Calculated properties

GaAl2N3 (I-4m2), (100) surface, 9.4 Å film by TM → conduction band minimum below the vacuum level 3.35 eV
BaCrO4 (I41/amd), (110) surface, 8.3 Å film by AM05 → ionisation energy 6.41 eV
Zn2OS (I-42d), (110) surface, 7.0 Å film by rMS-RPBEl → calculated band gap 2.00 eV [experiment: ZnO0.5S0.5 (alloy): band gap 2.6 eV (film)]
GaAl7As8 (Amm2), Cd_Al (site 4 of 4), substitution level 1/21 by HSE06 → calculated largest eigenvalue gap in the neighborhood of the Fermi level 1.943 eV, calculated HOMO-LUMO energy gap ΔEHL 0.000 eV
IrSn (P-3m1), Mo_Sn, substitution level 1/18 by PET-OMat-S (machine-learned potential) → substitution energy 1.24 eV
HgZnSeTe (P3m1) by HSE06 → calculated HOMO-LUMO energy gap ΔEHL 0.167 eV
KAuTe2 (100) (P4/mbm), 16.1 Å thick layer by LDA (remark: doubtful: it includes the strain energy of another functional's geometry) → surface energy σ 0.22 J m⁻²
MgCdZn2S4 (I-42m) by TASK → electron effective mass 0.27 mₑ
Ru5Ni3 (P-6m2) by r²SCAN → cell length a 2.659 angstrom, lattice constant c 16.39 angstrom
Cs2SnHg2Te4 (010) (C2/m), 9.4 Å thick layer by r²SCAN → calculated band gap 0.97 eV
Fe2Si (P-3m1), Sn substituting for Fe (next to 2 Fe and 6 Si), 1 in 24 by BEEF-vdW → DOS within ~0.4 eV of EF 0.715 states/eV per atom, spin polarization around the Fermi energy 6.01 %, total magnetic moment per cell 28.97 Bohr magnetons, maximum spin magnetic moment on a single atom 2.645 Bohr magnetons
Yb2SnGe2 (P4/mbm) by HISS → DOS within ~0.4 eV of EF 0.313 states/eV per atom
Fr4OCl2 (100) (I4/mmm), 5.8 Å thick layer by PBEsol → conduction band minimum below the vacuum level 1.31 eV
Pd2Sn4Sb (R-3m), (0001) surface, 9.5 Å film by r²SCAN+SOC (remark: doubtful: it includes the strain energy of another functional's geometry) → surface energy σ 0.64 J m⁻²
La4GeAs2 (I-42d), Bi_Ge, substitution level 1/4 by r²SCAN → DOS within ~0.4 eV of EF 0.795 states/eV per atom
Fe3Sn (111) (Pm-3m), 8.6 Å thick layer by PBEsol → electron work function 4.55 eV
A15 V3Pt (Pm-3n), Ru_V, substitution level 1/24 by HSE06 → DOS within ~0.4 eV of EF 0.747 states/eV per atom
FeHgO (C2/m) by HSE06 → magnetization M 1.26 μ_B/atom
PtAuGa2 (Pmc21) by PBEsol → formation energy per atom -0.47 eV/atom
Mg4Pd5Cu (P4/mmm), Au_Pd (next to 4 Cu, 4 Mg and 6 Pd), substitution level 1/20 by PBEsol → substitution energy 0.19 eV
Y5P4Sb (R-3m), (11-20) surface, 4.0 Å film by r²SCAN → ionisation energy 4.38 eV
Zr8Ga4CN3 (P-3m1), neutral V_Zr (site 3 of 4), calculated in a cell of 48 atoms by r²SCAN → average outward relaxation of the first-neighbor shell around the defect 0.125 angstrom, maximum host-atom displacement 0.129 angstrom
Sr2HfPtO6 (C2/m), neutral V_Sr, calculated in a cell of 30 atoms by r²SCAN (remark: doubtful: the moment doesn't fit the electron count, so bands are partly filled on this k-mesh) → total magnetic moment per cell 1.655 Bohr magnetons, maximum spin magnetic moment on a single atom 0.249 Bohr magnetons
CoAsO4 (C2/m) by r²SCAN+D3(BJ) → electron effective mass 1.12 mₑ
Lu4S5O3 (Cm) by HSE06 → Debye characteristic temperature from elastic data 271.0 K
Ni3Al8 (C2/m), neutral V_Al (site 4 of 4), in the aluminum-rich limit, using a cell of 33 atoms by PBEsol → energy of formation 0.11 eV
H4FeO2Br2 (C2/m), Cr_Fe, substitution level 1/5 by HSE06 (remark: doubtful) → calculated largest eigenvalue gap in the neighborhood of the Fermi level 2.589 eV
TiTa2Sb (P42/mmc), Hf_Ti, substitution level 1/8 by SevenNet-0 (machine-learned potential) → substitution energy 0.14 eV
Y2GaTe (R-3m) by PET-OMAD-S (machine-learned potential) → volume 26.4 Å³ per atom
Al6Te5Se, ultrathin sheet by r²SCAN → mixing enthalpy ΔH_mix with respect to AlTe and AlSe in the same 2D structure 5.251 meV atom⁻¹
Cd2Zn3S4Se (I-4m2) by N12 → direction-averaged hole mass mh (harmonic mean) 0.378 mₑ
Hf4Fe (100) (I4/m), 7.7 Å thick layer by HISS → calculated band gap 0.00 eV